{"compound": "gas-phase ligand exchange between SnH₂(CH₃)₂ and AlH₃ to form SnH₃(CH₃) and AlH₂(CH₃)", "method": "ωB97M-V//ωB97X-D3(BJ)", "remark": "not checked against measurements", "activation enthalpy at 298 K (from separated reactants, singlet path) [kJ/mol]": 34.4}
{"compound": "gas-phase reaction WOF₄ + CH₃CH₂OH → WO(CH₃CH₂O)F₃ + HF", "method": "ωB97M-V//ωB97X-D3(BJ)", "remark": "this method missed its lab check on activation energies; the saddle lies below the separated products", "activation enthalpy at 298 K (from separated reactants, singlet path) [kJ/mol]": -7.5}
{"compound": "protolysis reaction H₂O + SiH₂(N(CH₃)₂)(OH) → H₂ + SiH(N(CH₃)₂)(OH)₂ in the gas phase", "method": "r²SCAN-D4//ωB97X-D3(BJ)", "remark": "the same calculation in ωB97M-V missed its lab check on activation energies", "activation enthalpy at 298 K (from separated reactants, singlet path) [kJ/mol]": 99.5}
{"compound": "gas-phase protolysis Ir(CH2CHCHCH2)Cp + CH3OH → Ir(CH2CHCHCH2)(CH3O) + CpH", "method": "r²SCAN-D4//ωB97X-D3(BJ)", "remark": "the same calculation in ωB97M-V missed its lab check on activation energies; the saddle lies below the separated products", "activation enthalpy at 298 K (from separated reactants, singlet path) [kJ/mol]": 105.6}
{"compound": "the gas-phase protolysis GeCl4 + (CH3)2NNH2 → GeCl3NHN(CH3)2 + HCl", "method": "CCSD(T)//ωB97X-D3(BJ)", "remark": "the same calculation in ωB97M-V missed its lab check on activation energies; its basis overbinds saddles with such heavy atoms, so the barrier is probably too low", "activation enthalpy at 298 K (from separated reactants, singlet path) [kJ/mol]": 56.2}
{"compound": "gas-phase ligand exchange between CrO₂Cl₂ and SiH(CH₃)₃ to form CrH(O)₂Cl and SiCl(CH₃)₃", "method": "PBE0-D3(BJ)//ωB97X-D3(BJ)", "remark": "not checked against measurements", "activation enthalpy at 298 K (from separated reactants, singlet path) [kJ/mol]": 61.6}
{"compound": "gas-phase reaction Ti(NH₂)₂Cl₂ + NH₃ → Ti(NH₂)₃Cl + HCl", "method": "r²SCAN-D4//ωB97X-D3(BJ)", "remark": "the same calculation in ωB97M-V missed its lab check on activation energies; the saddle lies below the separated products", "activation enthalpy at 298 K (from separated reactants, singlet path) [kJ/mol]": 47.9}
{"compound": "gas-phase ligand exchange Ru(CH₂CHCH₂)₂(cod) + SiH₂Cl₂ → Ru(CH₂CHCH₂)(cod)Cl + SiH₂ClCH₂CHCH₂", "system": "cod: 1,5-cyclooctadiene", "method": "PW6B95-D3(BJ)//ωB97X-D3(BJ)", "remark": "not checked against measurements; part of the path wasn't followed, so the barrier may be higher", "activation enthalpy at 298 K (from separated reactants, singlet path) [kJ/mol]": 126.9}
{"compound": "the gas-phase protolysis Ru(CH2CHCH2)2(cod) + N2H4 → Ru(CH2CHCH2)(NH2NH)(cod) + CH3CHCH2", "system": "cod: 1,5-cyclooctadiene", "method": "r²SCAN-D4//ωB97X-D3(BJ)", "remark": "the same calculation in ωB97M-V missed its lab check on activation energies; a far lower saddle may exist", "activation enthalpy at 298 K (from separated reactants, singlet path) [kJ/mol]": 61.2}
{"compound": "the gas-phase ligand exchange MoO2Cl2 + Ga(CH3)3 → MoO2(CH3)Cl + Ga(CH3)2Cl", "method": "ωB97M-V//ωB97X-D3(BJ)", "remark": "not checked against measurements", "activation enthalpy at 298 K (from separated reactants, singlet path) [kJ/mol]": -1.2}
{"compound": "gas-phase insertion reaction of SiCl₂ with Pt(CH₃)₂(CO)₂ giving Pt(SiCl₂CH₃)(CH₃)(CO)₂", "method": "PW6B95-D3(BJ)//ωB97X-D3(BJ)", "remark": "the same calculation in ωB97M-V missed its lab check on activation energies", "activation enthalpy at 298 K (from separated reactants, singlet path) [kJ/mol]": -17.6}
{"compound": "gas-phase reaction Ta(NH₂)₃Cl₂ + NH₃ → Ta(NH₂)₄Cl + HCl", "method": "PW6B95-D3(BJ)//ωB97X-D3(BJ)", "remark": "the same calculation in ωB97M-V missed its lab check on activation energies; the saddle lies below the separated products", "activation enthalpy at 298 K (from separated reactants, singlet path) [kJ/mol]": 44.0}
{"compound": "gas-phase ligand exchange between Ti(N(CH₃)₂)4 and BCl₃ giving Ti(N(CH₃)₂)3Cl and BCl₂N(CH₃)₂", "method": "PBE0-D3(BJ)//ωB97X-D3(BJ)", "remark": "not checked against measurements", "activation enthalpy at 298 K (from separated reactants, singlet path) [kJ/mol]": -114.9}
{"compound": "gas-phase oxidative addition IrCp + CH3OH → IrH(CH3O)Cp", "method": "ωB97M-V//ωB97X-D3(BJ)", "remark": "this method missed its lab check on activation energies; strong spin-orbit coupling is left out", "activation enthalpy at 298 K (from separated reactants, singlet path) [kJ/mol]": -60.4}
{"compound": "gas-phase abstraction Co(Me-amd)2 + H → Co(CH3NC(CH2)NCH3)(Me-amd) + H2", "system": "Me-amd: N,N'-dimethylacetamidinate", "method": "r²SCAN-D4//ωB97X-D3(BJ)", "remark": "the same calculation in ωB97M-V missed its lab check on activation energies", "activation enthalpy at 298 K (from separated reactants, quintet path) [kJ/mol]": 2.8}
{"compound": "gas-phase abstraction reaction of Hf(CH₃O)₄ with NH₂ to give Hf(CH₃O)₃(HCHO) and NH₃", "method": "ωB97M-V//ωB97X-D3(BJ)", "remark": "this method missed its lab check on activation energies", "activation enthalpy at 298 K (from separated reactants, doublet path) [kJ/mol]": -20.1}
{"compound": "the gas-phase reaction Al(CH3CH(CH3)O)(CH3)2 + SiCl(OSiH3)3 → Al(CH3CH(CH3)O)(CH3)Cl + Si(CH3)(OSiH3)3", "system": "second reactant: a molecular model of a chloride; surface modeled: silica", "method": "ωB97M-V//ωB97X-D3(BJ)", "remark": "not checked against measurements; another of the model's groups binds in the highest saddle, which may lie too low", "activation enthalpy at 298 K (from separated reactants, singlet path) [kJ/mol]": 38.7}
{"compound": "gas-phase reaction RuCl₄ + HCOOH → Ru(HCOO)Cl₃ + HCl", "method": "ωB97M-V//ωB97X-D3(BJ)", "remark": "this method missed its lab check on activation energies; a ground state's spin is unsure", "activation enthalpy at 298 K (from separated reactants, triplet path) [kJ/mol]": 20.6}
{"compound": "gas-phase protolysis B(CH3)3 + CH3C(O)OH → B(CH3)2(OC(CH3)(O)) + CH4", "method": "r²SCAN-D4//ωB97X-D3(BJ)", "remark": "the same calculation in ωB97M-V missed its lab check on activation energies", "activation enthalpy at 298 K (from separated reactants, singlet path) [kJ/mol]": 10.8}
{"compound": "gas-phase reaction AlH(CH₃)₂ + CH₃SH → AlH(CH₃S)(CH₃) + CH₄", "method": "PBE0-D3(BJ)//ωB97X-D3(BJ)", "remark": "the same calculation in ωB97M-V missed its lab check on activation energies", "activation enthalpy at 298 K (from separated reactants, singlet path) [kJ/mol]": -6.1}
{"compound": "the gas-phase oxidative addition Mo(EtCp)2 + HCl → MoH(EtCp)2Cl", "method": "ωB97M-V//ωB97X-D3(BJ)", "remark": "this method missed its lab check on activation energies", "activation enthalpy at 298 K (from separated reactants, triplet path) [kJ/mol]": 6.0}
{"compound": "the gas-phase protolysis SiF(CH3)3 + HF → SiF2(CH3)2 + CH4", "method": "r²SCAN-D4//ωB97X-D3(BJ)", "remark": "the same calculation in ωB97M-V missed its lab check on activation energies", "activation enthalpy at 298 K (from separated reactants, singlet path) [kJ/mol]": 102.9}
{"compound": "gas-phase insertion reaction of GeH₂ with TiBr₄ giving Ti(GeH₂Br)Br₃", "method": "r²SCAN-D4//ωB97X-D3(BJ)", "remark": "the same calculation in ωB97M-V missed its lab check on activation energies", "activation enthalpy at 298 K (from separated reactants, singlet path) [kJ/mol]": -34.6}
{"compound": "the gas-phase ligand exchange SiHBr3 + BH3 → SiH2Br2 + BH2Br", "method": "ωB97M-V//ωB97X-D3(BJ)", "remark": "not checked against measurements", "activation enthalpy at 298 K (from separated reactants, singlet path) [kJ/mol]": 47.4}